Simulation summary

According to r2SCAN+rVV10 with HSE06 band edges, the HfSe2(0001)/MgF2(110) interface has a valence band offset of HfSe2 with respect to MgF2 of 5.53 eV and a conduction band offset of HfSe2 with respect to MgF2 of -3.11 eV.